{"formula": "Pm-3m AuZn(110)/I4/mmm CaO2(001) junction", "xc": "r2SCAN+rVV10", "minimum atom–atom distance between film and substrate [angstrom]": 1.94, "interfacial dipole [eV]": 0.829}
{"formula": "Pmmn RuB2(001)/Pmn2_1 Cu3AsS4(010) junction", "xc": "r2SCAN+rVV10", "minimum atom–atom distance between film and substrate [angstrom]": 1.91, "interfacial dipole [eV]": -1.64}
{"formula": "Fm-3m NbN(100)/F-43m ScNiSb(100) junction", "xc": "r2SCAN+rVV10", "minimum atom–atom distance between film and substrate [angstrom]": 1.85, "interfacial dipole [eV]": -0.376}
{"formula": "Fm-3m Ag(100)/F-43m ScPdSb(100) junction", "xc": "r2SCAN+rVV10", "minimum atom–atom distance between film and substrate [angstrom]": 2.68, "interfacial dipole [eV]": 0.465}
{"formula": "P6/mmm AlB2(0001)/R-3m Ba2NF(0001) junction", "xc": "r2SCAN+rVV10", "minimum atom–atom distance between film and substrate [angstrom]": 3.14, "interfacial dipole [eV]": 3.03}
{"formula": "P6_3/mmc Tl(10-10)/P-4m2 Si3Ge(210) [diamond structure (310)] junction", "xc": "r2SCAN+rVV10", "minimum atom–atom distance between film and substrate [angstrom]": 2.78, "interfacial dipole [eV]": -1.24}
{"formula": "P4_2/mnm MoO2(100)/C2/c Ta2O5(100) junction, fit 2", "xc": "r2SCAN+rVV10", "minimum atom–atom distance between film and substrate [angstrom]": 2.04, "interfacial dipole [eV]": 0.226}
{"formula": "Pnma IrGe(001)/P-3m1 Nd2O3(01-11) junction", "xc": "r2SCAN+rVV10", "minimum atom–atom distance between film and substrate [angstrom]": 1.89, "interfacial dipole [eV]": 1.69}